With r2SCAN with HSE06 band edges, we obtain for Er on Li's site in ferroelectric LiTaO3 in R3c (with the pure elements as reservoirs) (remark: the guest's 4f shell is frozen; not checked against measurements) a formation energy with Fermi level in mid gap of -4.14 eV and a most stable charge with Fermi level in mid gap of 2 e.

With BEEF-vdW on rev-vdW-DF2 geometries, we obtain for an ordered monolayer of the carboxylic acid C13H23F3O2 (R-COOH → RCOO* + H*, R = 12,12,12-trifluorododecyl, H* on a surface anion) on bare monoclinic ZrO2(-111) (remark: this kind of calculation missed its lab check) a packing density with the lowest energy per molecule (out of 2.25 and 4.51) of 2.25 molecules/nm².

Calculations on Na on Al's site in wurtzite AlN in P63mc (net spin 2 μB at charge 0 and 1 μB at charge -1, in a metastable form at charge -1) with r2SCAN (remark: from an extrapolated curve; such barriers missed their lab check, and real ones can be far lower) yield a classical capture barrier from the configuration-coordinate curves (hole capture at charge -1) of 0.25 eV.

Calculations on InAlP2 (P-4m2) at a substitutional Mg doping level of 1.4×10²¹/cm³ (12.5% of In positions) (neutral dopants arranged periodically in an ordered alloy, fixed undoped r2SCAN cell, without spin-orbit interaction) with LAK on r2SCAN geometries (remark: not checked against measurements) yield a band velocity relative to the undoped band's (corrected for the array's band folding, at the Fermi surface) of 0.91, a spectral weight kept by the unfolded band (at the Fermi surface) of 89 %, a share of the band on Mg (at the Fermi surface) of 1.2 % and a share of the band on the replaced atom before doping (at the Fermi surface) of 2.2 %.

Calculations on the Ga-vacancy pair (GaAs–VAs) in zinc-blende GaAs (energetically preferred configuration in each charge state) with r2SCAN yield a relaxation volume (charge -1, Fermi level at the valence band top) of -5.8 Å³, a relaxation volume (charge -1, Fermi level at the conduction band bottom) of -23.5 Å³, a slope of the formation energy with tensile biaxial strain in the (001) plane (charge -1, Fermi level at the valence band top, minimum over orientations) of -12 meV/%, a slope of the formation energy with tensile biaxial strain in the (001) plane (charge -1, Fermi level at the valence band top, maximum over orientations) of 65 meV/%, a slope of the formation energy with tensile strain under uniaxial stress along [110] (charge -1, Fermi level at the valence band top, minimum over orientations) of -21 meV/% and a slope of the formation energy with tensile strain under uniaxial stress along [110] (charge -1, Fermi level at the valence band top, maximum over orientations) of 85 meV/%.

Calculations on Al on Hf's site next to Y on Hf's site in HfZrO4 in Pc (polar orthorhombic phase, Hf and Zr in alternate (001) planes, charge -1, spin 1/2, about C1 symmetry) with PBEsol on HSE06 geometries (remark: this charge is never the stable one) yield a net spin on all the Al atoms of -0.01 electrons, a net spin on all the Hf atoms of 0.00 electrons, a net spin on all the O atoms of 1.01 electrons, a net spin on all the Y atoms of 0.00 electrons and a net spin on all the Zr atoms of -0.01 electrons.

With LAK on r2SCAN geometries, we obtain for a Ga atom (bonded to 4 O at 1.83 to 1.90 Å) (the 2nd highest in coupling of 3 such) in amorphous Ga-Zn oxide (Ga:Zn = 2:1) (defect-free, quenched sample 6) (remark: such values missed their lab check; a learned potential made the glass) a quadrupole coupling C_Q of ⁷¹Ga of 12.6 MHz.

Calculations on the band of the Al-O stretch of OH bonded to two Al (mixed with the bend of OH bonded to two Al; 3 modes per cell) at the reacting site after the step O-H* + MoCl5 → O-MoCl4* + HCl on hydroxylated alpha-Al2O3 (0001) carrying 15.3 × 10¹⁴ bridging OH/cm² (cell covering 1.4 square nanometres) with r2SCAN+rVV10 (remark: such values missed their lab check in r2SCAN+rVV10; the product may have lower forms; less sure, as it couples to atoms that were held) yield a harmonic wavenumber of the band's lowest mode of 711 cm-1 and a harmonic wavenumber of the band's highest mode of 716 cm-1.

Calculations on a (001)-oriented LaNiO3/P4mm-KNbO3/LaNiO3 heterostructure with LaO-terminated electrodes under short-circuit boundary conditions (17 cation planes thick, ending in NbO2, cubic perovskite LaNiO3 strained to fit the film, started as one domain, polarity named as it started) with r2SCAN+rVV10 (remark: the same calculation in HSE06 missed its lab check; the film split into two opposed domains, so its polarization and field are only means; sensitive to the k-mesh; carriers spilled into the film in r2SCAN+rVV10, so barriers and fields reflect a pinned band edge, not the interface; rough, as the potential in the film isn't linear) yield an electron barrier (interface that the polarization points away from) of -0.34 eV, an electron barrier (interface that the polarization points toward) of -0.36 eV, a hole barrier (interface that the polarization points away from) of 2.31 eV and a hole barrier (interface that the polarization points toward) of 2.33 eV.

Calculations on a substitutional Se impurity at the O site (SeO) in monoclinic Ga2O3 (3-coordinate O site, mean O–Ga bond length 1.91 Å, spin-only moments 1 μB (charge +1) and 0 μB (charge 0)) with DD-r2SCAN + one-dimensional multiphonon theory with HSE06 coupling (remark: one charge is never the lowest (negative U); the host also self-traps holes; from an extrapolated curve; such values missed their lab check badly, and real capture can be far faster) yield a direct multiphonon capture cross-section at 300 K (hole capture at charge 0) of 2.5e-18 cm².

With RPBE on r2SCAN geometries, we obtain for vacancy-assisted Re migration in Mo2C in Pbcn (on the Mo site, paired with a V_Mo, axes a < c < b, rich limits from the pure elements or spontaneous vacancy formation, competing phases ignored) (remark: the same calculation in r2SCAN missed its lab check; diffusion in real samples may be far faster) an activation energy of diffusion with equilibrium vacancies (Mo-rich) of 4.96 eV and an activation energy of diffusion with equilibrium vacancies (C-rich) of 4.68 eV.

With r2SCAN+rVV10//rev-vdW-DF2, we obtain for adsorbed SiFCH3 splitting into adsorbed CH3 and SiF on tetragonal MoSi2(110) with Mo/Si termination (remark: the same calculation in rev-vdW-DF2 missed its lab check) an activation barrier from the adsorbed reactant of 0.66 eV.

With r2SCAN, we obtain for an In atom (neighbours O at 2.13, 2.15, 2.17, 2.23, 2.32 and 2.36 Å; nearest metal Zn at 3.15 Å; 5.19 Å from the defect) at an O vacancy with one H 2.7 Å away (charge 0; as H on metal; the missing O was bonded to 1 In and 2 Zn; the metals nearest to the vacant site are In at 1.7 Å, Zn at 2.2 Å, Zn at 2.5 Å, Zn at 2.6 Å and Zn at 3.1 Å) in amorphous In-Zn-O with In:Zn = 1:5 (remark: a learned potential made the glass; this form is never the stable one in HSE06) a net s spin on the atom (in its PAW sphere) of -0.001 electrons, a net p spin on the atom (in its PAW sphere) of 0.000 electrons and a net d spin on the atom (in its PAW sphere) of 0.001 electrons.

Calculations on the gas-phase ligand exchange SiH2I2 + SiH(CH3)3 → SiH3I + SiI(CH3)3 with CCSD(T)//ωB97X-D3(BJ) (remark: not checked against measurements) yield a reaction enthalpy at 298 K of -23.9 kJ/mol.

With HSE06 on r2SCAN geometries, we obtain for Fd-3m diamond containing 1.4×10²¹ cm⁻³ of substitutional Sb (0.781% of all C sites) (without spin-orbit coupling, periodic arrangement of neutral dopant atoms, undoped bulk r2SCAN cell dimensions) (remark: this method missed its lab check) a Fermi level above the valence band edge of 5.321 eV.

Calculations on a regular Si-Si bond with added 2 H near the interface of SiO2 on relaxed Si0.5Ge0.5(001) (0.7 Å into the Si0.5Ge0.5 from interface 2) with HISS (remark: one site in one model; not checked against measurements) yield a binding energy (positive if bound) relative to 2 free H atoms (charge 0 before and after) of 4.70 eV, a binding energy (positive if bound) relative to 2 free H atoms (Fermi level at the VBM of Si0.5Ge0.5) of 4.70 eV, a binding energy (positive if bound) relative to 2 free H atoms (Fermi level at mid-gap of Si0.5Ge0.5) of 4.70 eV and a binding energy (positive if bound) relative to 2 free H atoms (Fermi level at the CBM of Si0.5Ge0.5) of 4.70 eV.

Calculations on the Mo(321) surface reaction Mo(cyclo[CCHCHCHCHCH])* → Mo* + cyclo[CCHCHCHCHCH]* in the presence of 7.2 C per nm² (1.11 nm² of surface per periodic cell) with harmonic transition-state theory on r2SCAN+rVV10//rev-vdW-DF2 (remark: the same calculation in rev-vdW-DF2 missed its lab check on clean surfaces' barriers; the surface itself rearranges; the layer rearranges into a higher form than its reference, and a lower one may exist; the barrier may be far too high, as the path may not begin at the reactant's lowest pose) yield a log10 of the forward rate constant in s⁻¹ (200 °C) of -6.0, a log10 of the forward rate constant in s⁻¹ (300 °C) of -2.5 and a log10 of the forward rate constant in s⁻¹ (400 °C) of -0.1.

Calculations on the wet-etch step in which aqueous HF2⁻ breaks the Si-O bond of the SiO2 cluster model SiF3-OSiH3 (associative pathway, 4 additional explicit waters, etchant concentration 1 mol/L) with r2SCAN-D4/SMD//B3LYP-D4 (remark: this method missed its lab check; the change with temperature is unreliable) yield a log10 of the Eyring rate per bond in s⁻¹ (80 °C, 1 mol/L of etchant) of 8.0.

With r2SCAN+rVV10, we obtain for Na and Y co-doped wurtzite ZnO (16.7% and 16.7% of cation sites, respectively) (cell and ions relaxed to zero stress, one Zn32Na8Y8O48 SQS cell, single ferroelectric domain) (remark: not checked against measurements) a piezoelectric constant e31 of -0.62 C/m², a piezoelectric constant e15 of -0.48 C/m² and a piezoelectric constant e31,f of a clamped film of -1.50 C/m².

Calculations on adsorbed atomic H on Al/Ir-terminated, (110)-oriented IrAl predosed with I to a coverage of 4.9 × 10¹⁴ atoms/cm² (1.02 nm² of surface per periodic cell) with RPBE//rev-vdW-DF2 (remark: the same calculation in rev-vdW-DF2 missed its lab check on clean surfaces) yield a formation energy (against H2(g)) of -0.17 eV and a change in adsorption energy from the clean surface (positive if weaker) of 0.34 eV.

Calculations on a free-standing ZrO2 slab (parent phase: polar orthorhombic Pca21, orientation: (100), cation layers: 6) (polar axis along c, 1×2 supercell, clean surfaces, 2 Nd substituting for Zr in the second cation layer, 1 O vacancy, both per 51 Å² supercell) with r2SCAN+rVV10 (remark: not checked against measurements) yield a mean change on doping in the bond vectors of cation layer 1 (counted from the face near the dopants) of 0.47 Å, a mean change on doping in the bond vectors of cation layer 2 (counted from the face near the dopants) of 0.42 Å, a mean change on doping in the bond vectors of cation layer 3 (counted from the face near the dopants) of 0.13 Å, a mean change on doping in the bond vectors of cation layer 4 (counted from the face near the dopants) of 0.05 Å, a mean change on doping in the bond vectors of cation layer 5 (counted from the face near the dopants) of 0.03 Å and a mean change on doping in the bond vectors of cation layer 6 (counted from the face near the dopants) of 0.02 Å.

With B3LYP-D4/C-PCM with no outer waters, we obtain for [In(C3H4N2)3(H2O)3]³⁺ in aqueous solution (octahedral, singlet, ligand bound by 3 ring N, protonated at ring N ×3; ligand, in any protonation state: imidazole) a highest harmonic wavenumber of 3806 cm-1.

Calculations on Mo(NH2)(HI)I2* → Mo(NH2)I2* + HI* on the Mo/N-terminated β-Mo2N(001) surface with harmonic transition-state theory on optB88-vdW//rev-vdW-DF2 (remark: the same calculation in rev-vdW-DF2 missed its lab check on barriers; close to its periodic image, so may depend on the cell's size) yield a log10 of the forward rate constant in s⁻¹ (200 °C) of 10.3, a log10 of the forward rate constant in s⁻¹ (300 °C) of 10.8 and a log10 of the forward rate constant in s⁻¹ (400 °C) of 11.2.

With r2SCAN, we obtain for an In atom (bonded to 5 O; 2.55 Å from the defect) at interstitial H (charge -1; as a hydroxyl; nearest metals In at 2.4 Å, In at 2.5 Å, Zn at 2.6 Å, In at 2.7 Å and In at 2.8 Å) in amorphous In-Zn oxide (In:Zn = 2:1) (remark: such values missed their lab check, which had only other elements; a learned potential made the glass; it may ionize in a larger cell; metals trap two of the electrons, and in HSE06 such forms are almost never as stable as charge +1; includes a lasting rearrangement of the glass) a quadrupole coupling C_Q of ¹¹⁵In of 98 MHz and a field-gradient asymmetry η of 0.86.

With HSE06 ΔSCF on r2SCAN+rVV10 geometries, we obtain for an F atom (in C2F3O2; bonded to C; one of 3 alike) of the adsorbed product of the step OH* + CF3COOH → O2CCF3* + H2O on OH-terminated bixbyite In2O3(111) with a bridging OH density of 3.4 nm⁻² (adsorbed at a surface density of 0.56 × 10¹⁴ per cm²) (remark: its lab check passed, but had no case like this; the product may have lower forms) a core-level F 1s binding energy (from the vacuum level of the adsorbate-free surface, calibrated to one measured line) of 693.00 eV.

With PBEsol, we obtain for the tetragonal (P42/nmc) phase of HfO2 doped with Ba on 6.25% of cation sites, with 3.12% of the O sites vacant for charge compensation (coherent with the (111) plane of the polar phase at 0% biaxial strain, in its own most stable orientation, one SQS supercell (Hf30Ba2O62)) (remark: the same calculation in r2SCAN+rVV10 missed its lab check; the tetragonal cell is distorted, and is tetragonal only on average) an energy relative to the polar Pca21 film of 1.6 meV per formula unit.

With r2SCAN ΔSCF on r2SCAN+rVV10 geometries, we obtain for a surface Zn atom (bonded to 3 O; 1.5 Å below the adsorbate-free surface's top heavy atom) beside intact adsorbed Si2H6 on hydroxylated wurtzite ZnO(0001) (5.6 bridging OH/nm²) (adsorbed at a surface density of 0.92 × 10¹⁴ per cm²) (remark: its lab check passed, but had no case like this; the slab has an unscreened polarization field; the slab's own field lowers the top's lines by roughly 0.2 eV against the substrate's; its calibration, in a metal, may not carry over; at best metastable, as a reacted form is lower; a bond of the surface opens) a core-level Zn 2p3/2 binding energy (from the vacuum level of the adsorbate-free surface, calibrated to one measured line) of 1024.56 eV.

With r2SCAN+rVV10 with HSE06 band edges, we obtain for interstitial As (As_i) in Bi3SbTe6 in R-3m (alloy with an ordered atomic arrangement) (remark: a lower state may be missing; a further charge may be stable; this method missed its lab check) a highest stable charge of 3 e and a lowest stable charge of -1 e.

Calculations on an O atom (bonded to 3 Ga; 3.02 Å from the defect) at interstitial H (charge -1; as a hydroxyl; nearest metals Ga at 2.3 Å, Zn at 2.6 Å, Ga at 2.6 Å, In at 2.8 Å and Zn at 2.9 Å) in amorphous indium gallium zinc oxide with an atomic ratio of In:Ga:Zn = 1:4:1 with HSE06 on r2SCAN geometries (remark: such values missed their lab check; a learned potential made the glass; metals trap two of the electrons, and in HSE06 such forms are almost never as stable as charge +1; includes a lasting rearrangement of the glass) yield a quadrupole coupling C_Q of ¹⁷O of 5.81 MHz.

Calculations on one impact of a neutral 50 eV Ar atom on clean (111) surface of copper (incidence angle 30° from the surface normal, impact parameters 0.44 and 1.77 Å to two top-layer Cu atoms, slab at 0 K) with r2SCAN molecular dynamics (remark: not checked against measurements; one trajectory, not a mean) yield a number of the slab's bonds left broken (between the atoms that remain, after relaxing) of 22 and a number of new bonds in the slab (between the atoms that remain, after relaxing) of 16.

With optB88-vdW//rev-vdW-DF2, we obtain for the reaction HfH(cyclo[CCHCHCHCH])CpCl* → HfH(cyclo[CCHCHCHCH])(Cp)* + Cl* on Hf/N-terminated HfN(100) (remark: the same calculation in rev-vdW-DF2 missed its lab check) an activation barrier from the adsorbed reactant of 0.25 eV.

Calculations on the reaction SiH2OC(CF3)(CHC(CF3)(O))* → hfac* + SiH2* on Rh(100) (hfac: hexafluoroacetylacetonate) with RPBE//rev-vdW-DF2 (remark: the saddle is mainly another motion than the bond's breaking; a reactant or product has no intact minimum; further bonds break past the saddle) yield an activation barrier from the adsorbed reactant of 0.03 eV.